## lanthanum nickel antimonide LaNiSb in #194, (11-20)-oriented surface, t_film = 4.4 Å
r2SCAN+rVV10 results
electron affinity: 3.6 eV

## Ba2CuP2O8, (001) film, about 13 Å thick, with Se for the outermost O
HSE06 results
electron affinity: 6.3 eV

## lithium calcium cobalt hydride LiCaCoH6 in #216, (110)-oriented surface, t_film = 9.4 Å
r2SCAN results
electron affinity: 2.7 eV

## AuSnSb2 in I-42d, (110) surface, 9.0 Å film
HISS results
electron affinity: 4.6 eV

## cadmium zinc sulfide CdZn2S3 in #160, (11-20)-oriented surface, t_film = 3.9 Å
r2SCAN+D4 results
electron affinity: 3.3 eV

## Ag2TlAsS4 in #23, (100)-oriented surface, t_film = 10.0 Å
LDA results
remark: doubtful: this method may have relaxed the cell to another structure than the given one
electron affinity: 4.7 eV

## CuHgInTe3 in Cm, (010) surface, 11.1 Å film
r2SCAN results
electron affinity: 4.0 eV

## In3Al2P3Sb2 in R3m, (11-20) surface, 6.3 Å film
HSE06 results
electron affinity: 4.5 eV